Simulation summary

Within transition-state theory on HSE06-D3(BJ)//r²SCAN+rVV10, the reaction C5H13O3Si* + H* → C5H14O3Si at a full inhibitor layer of trimethoxy(propyl)silane (bound by Si(nPr)(OMe)3 + H* → SiC5H13O2* + CH4O; 1.6 per nm²) on a-Ta2O5 with a surface OH coverage of 4.7 per nm² (1.27 nm² surface unit cell) (remark: r2SCAN+rVV10 missed its lab check on layers' densities and losses; a higher saddle may lie on the way; one patch of a glass that a learned potential made; other bonds change too; the loss may only thin the layer; the slab has a lower form) is found to have a log10 of the net rate per site in s⁻¹, ignoring competing reactions (150 °C) of -8.2, a log10 of the net rate per site in s⁻¹, ignoring competing reactions (250 °C) of -2.8, a log10 of the net rate per site in s⁻¹, ignoring competing reactions (350 °C) of -0.2 and a log10 of the net rate per site in s⁻¹, ignoring competing reactions (450 °C) of 1.5.